Simulation summary

gaseous Ir(allyl)2, name: bis(allyl)iridium by binary-encounter-Bethe (BEB) theory on Hartree-Fock orbitals with an ωB97M-V threshold (remark: not checked against measurements; its ionization threshold is unsure; Hartree-Fock's electronic state may differ from DFT's) => 50 eV total electron ionisation (EI) cross-section 19.9 Å², 70 eV total electron ionisation (EI) cross-section 21.0 Å², 100 eV total electron ionisation (EI) cross-section 20.4 Å², 200 eV total electron ionisation (EI) cross-section 16.1 Å², 500 eV total electron ionisation (EI) cross-section 9.48 Å², 1000 eV total electron ionisation (EI) cross-section 5.75 Å²
gaseous GeMe3(NMe2), name: (dimethylamino)trimethylgermane by binary-encounter-Bethe (BEB) theory on Hartree-Fock orbitals with an ωB97M-V threshold (remark: not checked against measurements) => 50 eV total electron ionisation (EI) cross-section 19.0 Å², 70 eV total electron ionisation (EI) cross-section 20.0 Å², 100 eV total electron ionisation (EI) cross-section 19.4 Å², 200 eV total electron ionisation (EI) cross-section 15.2 Å², 500 eV total electron ionisation (EI) cross-section 8.82 Å², 1000 eV total electron ionisation (EI) cross-section 5.32 Å²
gaseous Rh(NMe2), name: (dimethylamido)rhodium by binary-encounter-Bethe (BEB) theory on Hartree-Fock orbitals with an ωB97M-V threshold (remark: not checked against measurements; Hartree-Fock's electronic state may differ from DFT's) => 50 eV total electron ionisation (EI) cross-section 14.0 Å², 70 eV total electron ionisation (EI) cross-section 14.7 Å², 100 eV total electron ionisation (EI) cross-section 14.3 Å², 200 eV total electron ionisation (EI) cross-section 11.5 Å², 500 eV total electron ionisation (EI) cross-section 6.86 Å², 1000 eV total electron ionisation (EI) cross-section 4.19 Å²
gaseous In(EtCp)Me, name: (ethylcyclopentadienyl)(methyl)indium by binary-encounter-Bethe (BEB) theory on Hartree-Fock orbitals with an ωB97M-V threshold (remark: not checked against measurements) => 50 eV total electron ionisation (EI) cross-section 22.6 Å², 70 eV total electron ionisation (EI) cross-section 23.7 Å², 100 eV total electron ionisation (EI) cross-section 22.9 Å², 200 eV total electron ionisation (EI) cross-section 18.2 Å², 500 eV total electron ionisation (EI) cross-section 10.7 Å², 1000 eV total electron ionisation (EI) cross-section 6.55 Å²
gaseous Si(NMe2)2(OiPr), name: bis(dimethylamido)(isopropoxo)silicon by binary-encounter-Bethe (BEB) theory on Hartree-Fock orbitals with an ωB97M-V threshold (remark: not checked against measurements) => 50 eV total electron ionisation (EI) cross-section 25.5 Å², 70 eV total electron ionisation (EI) cross-section 27.4 Å², 100 eV total electron ionisation (EI) cross-section 26.9 Å², 200 eV total electron ionisation (EI) cross-section 21.5 Å², 500 eV total electron ionisation (EI) cross-section 12.7 Å², 1000 eV total electron ionisation (EI) cross-section 7.69 Å²
gaseous Al(OiPr)2, name: diisopropoxoaluminium by binary-encounter-Bethe (BEB) theory on Hartree-Fock orbitals with an ωB97M-V threshold (remark: not checked against measurements) => 50 eV total electron ionisation (EI) cross-section 19.7 Å², 70 eV total electron ionisation (EI) cross-section 21.2 Å², 100 eV total electron ionisation (EI) cross-section 20.8 Å², 200 eV total electron ionisation (EI) cross-section 16.8 Å², 500 eV total electron ionisation (EI) cross-section 9.92 Å², 1000 eV total electron ionisation (EI) cross-section 6.04 Å²
gaseous SiH2(thf), name: dihydrido(tetrahydrofuran)silicon by binary-encounter-Bethe (BEB) theory on Hartree-Fock orbitals with an ωB97M-V threshold (remark: not checked against measurements) => 50 eV total electron ionisation (EI) cross-section 15.0 Å², 70 eV total electron ionisation (EI) cross-section 15.6 Å², 100 eV total electron ionisation (EI) cross-section 15.0 Å², 200 eV total electron ionisation (EI) cross-section 11.8 Å², 500 eV total electron ionisation (EI) cross-section 6.83 Å², 1000 eV total electron ionisation (EI) cross-section 4.13 Å²
gaseous SnF, name: tin monofluoride by binary-encounter-Bethe (BEB) theory on Hartree-Fock orbitals with an ωB97M-V threshold (remark: not checked against measurements) => 50 eV total electron ionisation (EI) cross-section 4.98 Å², 70 eV total electron ionisation (EI) cross-section 5.05 Å², 100 eV total electron ionisation (EI) cross-section 4.80 Å², 200 eV total electron ionisation (EI) cross-section 3.75 Å², 500 eV total electron ionisation (EI) cross-section 2.21 Å², 1000 eV total electron ionisation (EI) cross-section 1.34 Å²